| compound | case | functional | remark | thermochemical threshold energy at 0 K [eV] |
|---|---|---|---|---|
| gas-phase EI fragmentation H2S2 + e⁻ → [SH]⁺ + SH + 2e⁻ | parent molecule: disulfane | PBE0-D3(BJ)//ωB97X-D3(BJ) | not checked against measurements | 13.07 |
| gas-phase electron-impact dissociative ionization e + TeCl4 → TeCl3⁺ + Cl + 2e | - | B2GP-PLYP-D3(BJ)//ωB97X-D3(BJ) | not checked against measurements | 10.22 |
| gas-phase dissociative electron attachment e⁻ + MoO(OMe)2 → MoO(OMe) + OCH3⁻ | - | r2SCAN-D4//ωB97X-D3(BJ) | not checked against measurements; a ground state's spin is unsure | 2.22 |
| the gas-phase dissociative electron attachment e⁻ + Mo(NtBu)2(NMe2)2 → Mo(NtBu)2(NMe2)⁻ + NMe2 | - | PBE0-D3(BJ)//ωB97X-D3(BJ) | not checked against measurements | 2.13 |
| the gas-phase dissociative electron attachment e⁻ + GeH3(NEt2) → GeH2(NEt2) + H⁻ | - | B2GP-PLYP-D3(BJ)//ωB97X-D3(BJ) | not checked against measurements | 2.76 |
| reaction InFBr2(g) + e⁻ → InBr2⁺(g) + F⁻(g) + e⁻ | - | ωB97M-V//ωB97X-D3(BJ) | not checked against measurements | 8.93 |
| the gas-phase ion-pair formation e⁻ + BMe(OEt) → BMe⁺ + OEt⁻ + e⁻ | - | PBE0-D3(BJ)//ωB97X-D3(BJ) | not checked against measurements | 11.85 |
| the gas-phase dissociative electron attachment e⁻ + ZrHCl3 → ZrHCl2 + Cl⁻ | - | B2GP-PLYP-D3(BJ)//ωB97X-D3(BJ) | not checked against measurements | 1.62 |
| formation of the SnH(OH)2⁺/OH⁻ ion pair in electron collisions with free SnH(OH)3 molecules | - | B2GP-PLYP-D3(BJ)//ωB97X-D3(BJ) | not checked against measurements | 9.78 |
| gas-phase dissociative ionization e⁻ + SiH2(NHtBu) → SiH(NHtBu)⁺ + H + 2 e⁻ | - | ωB97M-V//ωB97X-D3(BJ) | not checked against measurements | 9.99 |
| the gas-phase ion-pair formation e⁻ + HfF2(NH3) → HfF(NH3)⁺ + F⁻ + e⁻ | - | B2GP-PLYP-D3(BJ)//ωB97X-D3(BJ) | not checked against measurements; the spin-orbit correction may lower a closed shell slightly too much | 9.29 |
| gas-phase dissociative electron attachment e⁻ + Hf(iPr)Cl3 → Hf(iPr)Cl2 + Cl⁻ | - | r2SCAN-D4//ωB97X-D3(BJ) | not checked against measurements | 1.89 |